Computed values

Task: estimate the revPBE result for Ag1 S2 Ti1 in R3m.
Answer: volume 18.3 A^3/atom

Q: What does DFT-PBEsol give for BaSr2Ti3O9 in P-3m1 (+1.5% biaxial strain in the (0001) plane) (remark: doubtful: the result may have an error that comes from the set-up or the analysis)?
A: The CBM effective mass is 0.56 m0.

Task: estimate the GFN1-xTB (tight binding) result for Ge1 Si2 in C2/m ((001) plane strained biaxially by -1.5%).
Answer: lowest zone-center optical phonon frequency (negative if imaginary) 83.49 cm⁻¹

Task: estimate the revTPSS result for ordered Zr0.5Hf0.5O2 in Pmmn.
Answer: CBM effective mass 0.92 m0

Task: estimate the rigid-ion Morse (force field) result for O2 Sr1 Zn1 in P4/mmm.
Answer: elastic stiffness c44 44.04 GPa, Poisson's ratio (Hill) 0.256, aggregate compressional wave velocity VP 5.443 km/s, S-wave velocity of the polycrystalline material 3.118 km/s and elastic Debye temperature θD 428.6 K

Q: What does DFT-PBEsol give for Cu2 Ge1 Mn2 Sb1 in Pmm2 (+2% biaxial (100) strain at constant perpendicular cell length)?
A: The DOS within ~0.2 eV of EF is 0.618 states/eV per atom, the electron spin polarization in an energy window around EF is -3.52 %, the maximum site-projected spin moment is 3.181 μB, the E(ε) − E(0) is 8.060 meV/atom and the avg. in-plane stress (+ = tension) is 4.333 GPa.

Task: estimate the DFT (LDA) result for ordered Sn0.4Ge0.2Si0.4 in Imm2.
Answer: DOS within ~0.2 eV of EF 0.043 states/eV per atom

Task: estimate the DFT-r2SCAN result for ordered AlP0.5Sb0.5 in R3m.
Answer: volume 24.7 A^3/atom

Q: What does DFT-PBEsol give for ordered Hf0.5Ti0.5S2 in P-4m2?
A: The length of lattice vector a is 4.252 Å, the c lattice constant is 6.177 Å, the ρ_calc is 5.272 g cm⁻³ and the mean distance to the closest neighbouring atom is 2.458 Å.

Q: What does PET-OMAD-S (machine-learned potential) give for Al1 Ga4 N6 Sb1 in P3m1?
A: The volume is 12.1 A^3/atom.

Task: estimate the DFT (LDA) result for ordered Ga0.5Al0.5N in P3m1 ((11-20) plane strained biaxially by -0.75%).
Answer: directionally averaged hole effective mass (harmonic mean) 0.732 m0, E(ε) − E(0) 1.553 meV/atom and avg. in-plane stress (+ = tension) -3.121 GPa

Q: What does DFT-PBE give for Co3 Pd1 in P-6m2?
A: The intraband plasma frequency ωp (E ∥ c) is 5.313 eV, the ρ × λ (directional average) is 7.401 10⁻¹⁶ Ω m², the (ρλ)_ab is 6.955 10⁻¹⁶ Ω m² and the ρλ figure of merit for c-axis transport is 8.491 10⁻¹⁶ Ω m².

Task: estimate the PET-MAD-S 1.6 (machine-learned potential) result for Ti2NbN3 in P-3m1.
Answer: lowest zone-center optical phonon frequency (negative if imaginary) 142.1 cm⁻¹

Q: What does DFT-PBEsol give for Co2 K1 O6 Y1 in P4/mmm?
A: The DOS within ~0.2 eV of EF is 0.675 states/eV per atom, the electron spin polarization in an energy window around EF is -44.69 % and the maximum site-projected spin moment is 1.365 μB.

Task: estimate the rigid-ion Morse (force field) result for α-quartz GeO2 (ε_[1-100] = -1.5%, uniaxial).
Answer: E(ε) − E(0) 0.465 meV/atom and uniaxial stress (tension positive) -0.589 GPa

Task: estimate the DFT-PBE result for Ge2 Nb1 Si2 Ti1 in C2.
Answer: DOS within ~0.2 eV of EF 0.296 states/eV per atom